DFT results

r2SCAN+DMFT at 900 K with a fixed double counting, paramagnetic, with an assumed rate for phonons gives Mn8FeGe7N16 in P-4 (double counting: fixed, bands: r2scan, kelvin: 900) an electrical resistivity ρ of the paramagnetic phase at 900 K from DMFT of 1547 μΩ cm and a paramagnetic DMFT Seebeck coefficient at 900 K of -5 μV K⁻¹.